Calculated properties

CdSnS2 [#38]
functional: r2SCAN+rVV10
density: 5.431 g/cm³
mean distance to the nearest neighbour: 2.628 Å
lattice constant a: 3.936 Å
lattice constant b: 3.918 Å
lattice constant c: 11.71 Å
mean distance from the Cd site to its 5 nearest neighbours: 2.740 Å